A vacancy of O next to a vacancy of O in hexagonal La2O3 [P-3m1] (charge +1, spin 1/2, on the O site with 6 La at a mean 2.73 Å and the O site with 4 La at a mean 2.39 Å, about Cs symmetry, nucleus: La with 6 O at 2.35 to 2.71 Å, with the most spin) was studied in PBEsol on HSE06 geometries (remark: hardly checked against measurements for such a metal; the orbital term is left out, and may be large; the isotropic part lacks core polarization), where its isotropic part of the ¹³⁹La hyperfine tensor equals 193 MHz and its anisotropic ¹³⁹La hyperfine coupling constant b (A∥ = a + 2b) equals 22.1 MHz.